{"formula": "L10 NiZn", "sg": "P4/mmm", "case": "(110) surface, 9.6 Å film", "xc": "DFT (PBE)", "workfunction [eV]": 4.43}
{"formula": "orthorhombic TiVGe₄", "sg": "F222", "case": "(110) slab, t_film = 6.4 Å", "xc": "r2SCAN meta-GGA", "workfunction [eV]": 4.49}
{"formula": "rhombohedral Si₃C", "sg": "R3m", "case": "(11-20) slab, t_film = 8.2 Å", "xc": "DFT-LDA", "workfunction [eV]": 4.84}
{"formula": "tetragonal KNi₂Se₂", "sg": "I4/mmm", "case": "(101) slab, t_film = 7.4 Å", "xc": "r2SCAN meta-GGA", "workfunction [eV]": 4.01}
{"formula": "monoclinic W₂Mo", "sg": "C2/m", "case": "(110) slab, t_film = 9.0 Å", "xc": "r²SCAN+rVV10", "workfunction [eV]": 4.07}
{"formula": "ScP", "case": "(001) film, about 11 Å thick, with Y for the outermost Sc", "xc": "DFT (PBE)", "workfunction [eV]": 3.85}
{"formula": "orthorhombic TaW", "sg": "Cmmm", "case": "(010) slab, t_film = 9.2 Å", "xc": "DFT (PBE)", "workfunction [eV]": 4.75}
{"formula": "C40 TaSi₂", "sg": "P6₂22", "case": "(0001) slab, t_film = 10.9 Å", "xc": "DFT (PBEsol)", "workfunction [eV]": 4.24, "lab value": "TaSi2 (P6222): work function 4.71 eV (298 K)"}
{"formula": "Li₂VO₂F", "case": "(100)-cut slab, ca. 9 Å thick, in the ordered crystal's own setting", "xc": "r2SCAN meta-GGA", "workfunction [eV]": 2.98}
{"formula": "orthorhombic TiRuSi", "sg": "Pnma", "case": "(001) slab, t_film = 14.5 Å", "xc": "DFT (PBE)", "workfunction [eV]": 3.61}
{"formula": "VTaC2", "sg": "R-3m", "case": "(10-10) surface, 5.2 Å film", "xc": "rev-vdW-DF2", "workfunction [eV]": 4.55}
{"formula": "monoclinic MoReS₄", "sg": "Pm", "case": "isolated sheet, 1 layer thick", "xc": "DFT-LDA", "workfunction [eV]": 4.76}